Simulation summary

## gray As, at 2 GPa, started as R-3m
PET-OMat-S (machine-learned potential) results
remark: doubtful: it includes the strain energy of another functional's geometry
enthalpy difference with respect to the Cmce structure: -43.95 meV per atom